First-principles data

Crystal & Space group & Case & Theory & Remark & Result \\
\hline
antiferrodistortive SrTiO$_{3}$ & - & Mg–vacancy complex (MgTi–VO), charge 0, on the O site with 2 Ti at 1.96 Å and 4 Sr at 2.76 Å, atom: Ti with 5 O at 1.78 to 1.94 Å, 2.1 Å from the defect & PBEsol ΔSCF on r2SCAN geometries & such values missed their lab check, which had only other elements & Ti 2p XPS chemical shift relative to the defect-free host -0.26 eV \\
rutile TiO2 & P42/mnm & Re on Ti's site, charge +3, atom: Ti with 6 O at 1.88 to 2.10 Å, 3.7 Å from the defect & PBEsol ΔSCF on r2SCAN geometries & such values missed their lab check, which had only other elements & Ti 2p XPS chemical shift relative to the defect-free host -0.08 eV \\
monoclinic ZrO$_{2}$(010) sandwiched between TiN(001) electrodes with an excess of 5.5 O atoms/nm² & - & Ti atom (bonded to 1 O at 1.98 Å and 5 N at 2.03 to 2.18 Å; 2.9 Å from the defect's centre; in the electrode's outer plane) at N on O's site (0.7 Å outside the electrode's outer plane) in a stack & PBEsol ΔSCF on r2SCAN geometries & atoms' shifts narrowly missed their lab check; one small model of the interface; includes a wider rearrangement of the stack; atoms move off their sites & Ti 2p core-level shift relative to the same atom in the defect-free structure -0.56 eV; Ti 2p binding-energy shift excluding final-state screening, vs. the same atom with no defect -0.60 eV; final-state contribution to the Ti 2p core-level shift relative to the same atom without the defect 0.04 eV \\
TiN(111)/o-Hf$_{0.5}$Zr$_{0.5}$O$_{2}$/TiN(111) capacitor with 5.6 excess O atoms/nm² & - & Ti atom (bonded to 3 N at 1.99 to 2.08 Å, 2 O at 2.17 to 2.27 Å and 1 Cl at 2.45 Å; bonded to the added Cl; in the electrode's outer plane that the polarization points towards) at interstitial Cl (1.5 Å into the orthorhombic Hf0.5Zr0.5O2 from the electrode's outer plane that the polarization points towards) in a stack & PBEsol ΔSCF on r2SCAN geometries & atoms' shifts narrowly missed their lab check; one small model of the interface; the oxide has a head-to-head domain wall; includes a wider rearrangement of the stack; atoms move off their sites & Ti 2p core-level shift relative to the same atom in the defect-free structure -0.30 eV; Ti 2p binding-energy shift excluding final-state screening, vs. the same atom with no defect -0.39 eV; final-state contribution to the Ti 2p core-level shift relative to the same atom without the defect 0.09 eV \\
ordered Hf$_{0.5}$Zr$_{0.5}$O$_{2}$ & Pc & Ti–Y complex (TiHf–YHf), polar orthorhombic phase, Hf and Zr in alternate (001) planes, charge -1, atom: Ti with 7 O at 1.82 to 2.50 Å, part of the defect & r2SCAN ΔSCF & such values missed their lab check, which had only other elements & Ti 2p BE shift referenced to the titanium-on-hafnium defect with charge 0 -0.26 eV; Ti 2p BE shift due to initial-state effects, relative to the Ti-on-Hf defect at q = 0 -0.34 eV; final-state component of the Ti 2p CLS (vs. Ti_Hf with q = 0) 0.08 eV \\
4H-SiC & P6$_{3}$mc & Ti–H complex (Ti$_\text{Si}$–H$_\text{i}$), 4H polytype, charge +1, on the Si site with 4 C at 1.88 to 1.89 Å, atom: Ti with 1 H at 1.88 Å, 4 C at 1.96 to 2.15 Å and 3 Si at 2.56 to 2.57 Å, part of the defect & PBEsol ΔSCF on r2SCAN geometries & such values missed their lab check, which had only other elements & Ti 2p BE shift referenced to the titanium-on-silicon defect with charge 0 0.25 eV \\